Compound; Symmetry; Case; Functional; Volume per atom [Å^3/atom]
LaLiSTe; R-3m; +1.5% equibiaxial strain in (10-10); HSE06; 28